LDA gives ScTaO4 (space group P21) an electron band mass of 1.93 m0.
r2SCAN predicts that Ca2AlVO6 (space group Fm-3m) (at 6 GPa) (remark: doubtful) has an electron band mass of 1.23 m0.
PBEsol predicts that TiHf$_2$O$_6$ (space group #164) (at the lattice parameters of Hf$_2$ZrO$_6$) has an electron band mass of 2.12 m0.
PBE predicts that Pb$_4$SSe$_3$ (space group #25) (remark: doubtful: the gap is so narrow that the bands may be inverted) has an electron band mass of 0.13 m0.
TPSS predicts that cubic ZrPbO$_3$ has an electron band mass of 0.27 m0.
LDA gives Zn₂HgBeTe₄ (space group C2, No. 5) an electron band mass of 0.08 m0.
PW91 predicts that AlGaPSb (space group #25) (remark: doubtful: the gap is so narrow that the bands may be inverted) has an electron band mass of 0.15 m0.
PBE gives AlGa$_3$Sc$_2$N$_6$ (space group #10) an electron band mass of 0.24 m0.
PBEsol predicts that ZrBaO$_3$ (space group #140) has an electron band mass of 0.52 m0.
PBE gives Sn$_2$LaNaO$_6$ (space group #123) an electron band mass of 0.21 m0.
optB88-vdW gives CaHfTa2O8 (space group P2) (-1.6% uniaxial strain along [001]) (remark: doubtful) an electron band mass of 1.46 m0.
LDA predicts that GaBNP (space group #187) has an electron band mass of 0.20 m0.
GLLB-SC predicts that α-PbF$_2$ has an electron band mass of 0.80 m0.
revPBE predicts that YNbO4 (space group P-4m2) (remark: doubtful) has an electron band mass of 0.62 m0.
PBE predicts that Cd3SeTe2 (space group P3m1) (+1% uniaxial strain along [1-100], other dimensions held) (remark: doubtful: the gap is so narrow that the bands may be inverted) has an electron band mass of 0.04 m0.
PBE+D3(BJ) predicts that BiAsN$_2$F$_2$ (space group #15) (strained +1.5% in shear between [001] and [010]) (remark: doubtful: the k-points may have missed a band edge, or a crossing of bands) has an electron band mass of 0.83 m0.
PBE predicts that AlGaLi$_2$O$_4$ (space group #12) ((010) biaxial strain, ε = +3%) has an electron band mass of 0.44 m0.
r2SCAN gives B$_2$AlAsSb$_2$ (space group #156) an electron band mass of 0.33 m0.
r2SCAN gives GeBiSb$_3$S$_7$ (space group #156) an electron band mass of 0.24 m0.
MS2 predicts that NbTaAl$_2$O$_8$ (space group #12) has an electron band mass of 0.89 m0.
rev-vdW-DF2 predicts that Hf$_4$SSe$_7$ (space group #8) (remark: doubtful) has an electron band mass of 0.44 m0.
AM05 gives Na$_2$PNO$_6$ (space group #6) an electron band mass of 1.04 m0.
LDA predicts that WMoSe4 (space group P-6m2) (+0.8% biaxial strain in the (0001) plane) has an electron band mass of 0.49 m0.
PBE predicts that Sc2InGaO6 (space group R3) has an electron band mass of 0.39 m0.
r2SCAN predicts that B$_6$O (space group #166) (uniaxial [0001] strain of -4.5%) has an electron band mass of 0.33 m0.
PBEsol gives TiGeSiO$_6$ (space group #3) (uniaxial [010] strain of -3%) an electron band mass of 2.80 m0.
WC predicts that a freestanding sheet of WTe$_2$ (uniaxially strained by -3% along a shortest lattice vector) has an electron band mass of 0.43 m0.
PBEsol gives Hg$_2$KRbF$_6$ (space group #123) an electron band mass of 0.35 m0.
PBEsol gives HfSiC2 (space group P3m1) an electron band mass of 0.58 m0.
rev-vdW-DF2 predicts that GaB$_5$N$_6$ (space group #189) ((11$\bar{2}$0) biaxial strain, ε = -1.6%) (remark: doubtful) has an electron band mass of 0.99 m0.
r2SCAN gives MgB$_2$H$_8$ (space group #102) an electron band mass of 0.60 m0.
PBEsol gives rock-salt NaBr (space group Fm-3m) (-3.6% biaxial strain in the (001) plane) an electron band mass of 0.30 m0.